TiTaWAl (F-43m), Nb substituting for Ti, 1 in 8
functional: GGA-PBEsol
substitution energy E_sub: 0.70 eV

ZrVCu2Ge4 (P4mm), In substituting for Ge (next to 4 Cu and 4 V), 1 in 16
functional: r²SCAN
a: 3.713 Å
unit cell dimension c: 8.947 Å
average of the 8 shortest interatomic distances from the doping site: 2.702 Å
ΔV/V (per-atom volumes): 1.379 %

K2RbSbBr6 (R3, rhombohedral), selenium replacing bromine (SeBr) (site 2 of 2), 1 in every 18 substituted
functional: GGA-PBEsol
total magnetic moment per cell: 1 μB
maximum local spin moment: 0.172 μB

Ni3PdSr2Ge4 (C222, orthorhombic)
functional: GGA-PBEsol
a: 5.946 Å
unit-cell parameter b: 5.949 Å
unit cell dimension c: 9.833 Å

Cs2Rb2KNaAs2 (P3m1)
functional: GGA-PBEsol
formation energy from the elements: -0.31 eV per atom

SrCu2O3 (Cmmm), Bi substituting for Sr, 1 in 6
functional: GGA-PBEsol
DOS within ~0.4 eV of EF: 0.314 states/eV per atom

Mn5Fe7Co2Ge2 (Pm)
functional: HISS
magnetization M: 2.67 μB per atom

TaNbC2 (P31m)
functional: HSE
DOS within ~0.4 eV of EF: 0.334 states/eV per atom

Sc2CF2 (P-3m1, trigonal), sheet, 1 layer thick
functional: r2SCAN+rVV10
electron affinity: 3.83 eV

Bi2SeO6 (110) surface (Ccce, orthorhombic), 10.7 Å thick film
functional: DFT-LDA
electron affinity: 4.29 eV

CuKH2 (I-42d, tetragonal)
functional: HSE
formation energy from the elements: -0.14 eV per atom

CdLiPSe4 (I-4, tetragonal)
functional: MGGAC
me*: 1.11 m₀

ZnCoRhTa (100) surface (I-4m2, tetragonal), 4.0 Å thick film
functional: DFT-LDA
remark: doubtful: it includes the strain energy of another functional's geometry
surface energy: 2.87 J/m^2

HfSrO3 (R-3c, rhombohedral), vanadium replacing hafnium, 1 in every 6 substituted
functional: r²SCAN
remark: doubtful
substitution energy E_sub: 3.56 eV

Zr3SSe5 (P3m1, trigonal), neutral oxygen interstitial (O_{i}), calculated in a cell of 36 atoms
functional: r2SCAN+D3(BJ)
max. displacement of host atoms: 0.962 Å

SrAg2Te2 (C2/c)
functional: SevenNet-0 (machine-learned potential)
formation energy from the elements: -0.73 eV per atom

Bi2Mg2RbCs (P4mm, tetragonal)
functional: DD-r2SCANH
calculated largest energy gap near the Fermi level: 1.372 eV
calculated ε(lowest unoccupied) − ε(highest occupied): 1.372 eV

Zn4Pt2Rh (I4/mmm, tetragonal), neutral rhodium vacancy (VRh), calculated in a cell of 28 atoms
functional: GGA-PBEsol
DOS within ~0.4 eV of EF: 0.345 states/eV per atom

Mo3W2Ta3 (Immm, orthorhombic)
functional: EAM (force field)
mean atomic volume: 16.5 A^3/atom

In4CuAg (Fmmm, orthorhombic), lithium replacing copper (LiCu), 1 in every 4 substituted
functional: HSE
remark: doubtful: it includes the strain energy of another functional's geometry
substitution energy E_sub: -0.37 eV

Hf2TiNi (P4/mmm), Nb substituting for Hf, 1 in 16
functional: r²SCAN
a: 3.178 Å
unit cell dimension c: 6.962 Å
average of the 13 shortest interatomic distances from the doping site: 2.948 Å
ΔV/V (per-atom volumes): -0.225 %

HgGeSb2 (110) surface (I-42d, tetragonal), 4.5 Å thick film
functional: r2SCAN+SOC
electron affinity: 4.45 eV

V2Ta4C3 (P3m1, trigonal), manganese replacing tantalum (Mn_{Ta}) (site 3 of 4), 1 in every 16 substituted
functional: r²SCAN
DOS within ~0.4 eV of EF: 0.385 states/eV per atom
electron spin polarization in an energy window around EF: 6.99 %
maximum local spin moment: 2.800 μB

La6GeBi2Te3 (C2/m, monoclinic), neutral germanium on the bismuth site (GeBi), 36-atom host supercell, chemical potentials taken from the elemental phases
functional: r²SCAN
energy of formation: 0.33 eV